DFT results

formula & symmetry & method & result \\
\hline
zirconium(IV) sulfide (ZrS2) & Fd-3m & r²SCAN & volume per atom 23.8 Å3/atom \\
Zr2TiGa2 & P4/mbm & HISS & calculated Eg 0.00 eV \\